1. orthorhombic CaMg2CdSe4 in Fmmm: r²SCAN conduction-band effective mass 0.32 mₑ
2. Ag2CdSiS2Se2 in C2, +1.6% uniaxial strain along [010]: r²SCAN conduction-band effective mass 0.17 mₑ